Simulation summary

1. disordered RuO2 layer on Ru(0001), with 3.8 OH per nm² (a model of ruthenium's native oxide), full inhibitor layer of butanethiol (bound by BuSH + OH* → C4H9S* + H2O), 1.57 nm² cell, 3.8 molecules per nm²: r2SCAN+rVV10 (remark: its electronic state is in doubt; one patch of a glass that a learned potential made; sensitive to the site) mean length of the S-Ru bonds to the surface 2.36 Å, mean Bader charge of a molecule's largest adsorbed fragment -0.12 e, change in the cell's dipole moment from the uninhibited surface (positive if its positive end points outward) 1.25 e Å